Calculated properties

## Ag8SiGe3S12 (space group P1)
r2SCAN meta-GGA results
mean interatomic distance between germanium and its 4 nearest neighbouring atoms: 2.231 Å

## Cu4PbGeS4Se2 (space group Cm)
r2SCAN meta-GGA results
mean interatomic distance between germanium and its 4 nearest neighbouring atoms: 2.352 Å
mean interatomic distance between lead and its 4 nearest neighbouring atoms: 2.656 Å

## PbGe3Si14C2 (space group Pm, no. 6)
r2SCAN meta-GGA results
mean interatomic distance between germanium and its 4 nearest neighbouring atoms: 2.323 Å
mean interatomic distance between lead and its 4 nearest neighbouring atoms: 2.548 Å

## Sn5Si4Ge (space group Cm, no. 8)
r2SCAN meta-GGA results
mean interatomic distance between germanium and its 4 nearest neighbouring atoms: 2.513 Å
mean interatomic distance between silicon and its 4 nearest neighbouring atoms: 2.538 Å

## PbSnGe3Si (space group Cm, no. 8)
r2SCAN meta-GGA results
mean interatomic distance between germanium and its 4 nearest neighbouring atoms: 2.571 Å
mean interatomic distance between lead and its 4 nearest neighbouring atoms: 2.698 Å

## SnGe (space group Cm, no. 8)
r2SCAN meta-GGA results
mean interatomic distance between germanium and its 4 nearest neighbouring atoms: 2.593 Å